Calculations on the CdTe0.625Se0.375–Ga0.5In0.5Sb heterointerface on a (110) CdTe0.625Se0.375 substrate with HSE06 with spin–orbit coupling (remark: this method failed a lab check: barrier for electrons) yield an electron barrier from CdTe0.625Se0.375 into Ga0.5In0.5Sb of -0.094 eV.
With r2SCAN+rVV10, we obtain for titanium aluminum carbide 312 (0001) on gadolinium aluminate (110) a d_min (film–substrate) of 1.98 Å and an interface dipole of 1.40 eV.
With r2SCAN+rVV10 with HSE06 band edges, we obtain for silver sulfate (011) grown on SiGe(110) a hole barrier from Ag2SO4 into SiGe of -2.99 eV and an electron barrier from SiGe into Ag2SO4 of -0.84 eV.
Calculations on chromia(01-12) on zinc oxide (10-10) with r2SCAN+rVV10 yield an interfacial work of separation of 1.30 J/m^2, a d_min (film–substrate) of 1.96 Å and an interface dipole of -0.42 eV.
Calculations on Ga2AsP(112) [zincblende (110)] grown on zinc tin phosphide (110), fit 3 with r2SCAN+rVV10 (remark: not checked against measurements) yield a hole barrier from Ga2AsP into ZnSnP2 of 0.09 eV and an electron barrier from ZnSnP2 into Ga2AsP of 0.19 eV.
With r2SCAN+rVV10 with HSE06 band edges, we obtain for trivanadium silicide (100) on top of ruthenium ditelluride (100) (remark: this method failed a lab check: a barrier's change between two metals on one substrate) a Schottky barrier to the conduction band of -0.53 eV and a Schottky barrier to the valence band of 1.23 eV.
Calculations on P63mc GaN(10-10) on P21/m V2O5(001) with r2SCAN+rVV10 with HSE06 band edges yield a hole barrier from GaN into V2O5 of 1.62 eV and an electron barrier from V2O5 into GaN of 1.99 eV.
With r2SCAN+rVV10 with HSE06 band edges, we obtain for Pnnm OsAs2(010) on Imma MgB7(001) a hole barrier from OsAs2 into MgB7 of 0.02 eV and an electron barrier from MgB7 into OsAs2 of -0.88 eV.
With r2SCAN+rVV10 with HSE06 band edges, we obtain for titanium aluminide (101) on Zr-terminated orthorhombic perovskite-type calcium zirconate (010) a Schottky barrier to the conduction band of 1.58 eV.
Calculations on Al0.8Ta0.2O1.7/4H-SiC with dielectric-dependent PBE0 (remark: a learned potential made the glass) yield a computed insulator band gap of 7.095 eV.
With r2SCAN+rVV10, we obtain for magnesium fluoride (100) on niobium(100) (remark: an idealized interface; this method failed its lab check) an ion-relaxed inverse interfacial capacitance C_i⁻¹ of -3.1 m²/F and a relaxed-ion EOT penalty of -1.1 Å.
With r2SCAN with HSE06 band edges, we obtain for ScB2 on AlN(0001) (remark: this method failed its lab check) a Schottky barrier to the conduction band of 3.43 eV and a Schottky barrier to the valence band of 2.18 eV.
Calculations on a Rh2Sn/gallium arsenide (110) Schottky contact with r2SCAN with HSE06 band edges (remark: this method failed its lab check) yield a Schottky barrier to the conduction band of 0.69 eV and a Schottky barrier to the valence band of 0.54 eV.
Calculations on magnesium(10-10) on titanium dioxide (101) (I4_1/amd) with r2SCAN+rVV10 yield a d_min (film–substrate) of 1.94 Å and an interface dipole of -1.30 eV.
With r2SCAN meta-GGA, we obtain for largely disordered Hf3Ba on amorphous ZrO2 with 2 O/nm² between them (remark: a learned potential made the glass) a Φ_m,vac (separated metal slab) of 2.910 eV and an unrelaxed work of separation of 4.594 J/m^2.
Calculations on an ErAu/AlGaN2(10-10) Schottky contact with r2SCAN with HSE06 band edges (remark: this method failed its lab check; 4f levels left out) yield a Schottky barrier to the conduction band of 1.70 eV and a Schottky barrier to the valence band of 2.48 eV.
With HSE06 with spin–orbit coupling, we obtain for the Al0.6875In0.3125P–Ga0.8125Al0.1875P heterointerface on a (001) AlP substrate an electron barrier from Al0.6875In0.3125P into Ga0.8125Al0.1875P of 0.324 eV, a hole barrier from Al0.6875In0.3125P into Ga0.8125Al0.1875P of -0.148 eV, a computed E_g(Al0.6875In0.3125P) of 2.031 eV and a computed E_g(Ga0.8125Al0.1875P) of 2.207 eV.
Calculations on the GaSb0.625P0.375–CdSe0.25S0.75 heterointerface on a (110) InP substrate with HSE06 with spin–orbit coupling (remark: this method failed a lab check: barrier for electrons) yield an electron barrier from GaSb0.625P0.375 into CdSe0.25S0.75 of -0.673 eV.
Calculations on I41/amd HfSiO4(110) on C2/c GdNbO4(010) with r2SCAN+rVV10 yield an interfacial work of separation of 1.11 J/m^2, a d_min (film–substrate) of 2.06 Å and an interface dipole of 0.72 eV.
With r2SCAN+rVV10, we obtain for ditantalum nitride (10-10) on CuBS2(101) a d_min (film–substrate) of 2.06 Å and an interface dipole of -0.06 eV.
With r2SCAN+rVV10, we obtain for Nb2B3(010) on copper antimony disulfide (001) (remark: this method failed a lab check: work of separation) an interfacial work of separation of 2.71 J/m^2.
Calculations on praseodymium niobate (22-1) grown on magnesium metagermanate (11-1) with r2SCAN+rVV10 with HSE06 band edges (remark: 4f levels left out) yield a hole barrier from PrNbO4 into MgGeO3 of 1.21 eV and an electron barrier from MgGeO3 into PrNbO4 of 1.86 eV.
Calculations on scandium antimonide (100) on titanium monoboride (001) with r2SCAN+rVV10 yield an interfacial work of separation of 2.62 J/m^2, a d_min (film–substrate) of 2.36 Å and a contact potential across the interface of 0.48 eV.
With dielectric-dependent PBE0, we obtain for ScN0.27O1.09/gallium arsenide (remark: a learned potential made the glass; this method failed its lab check) a computed insulator band gap of 4.259 eV.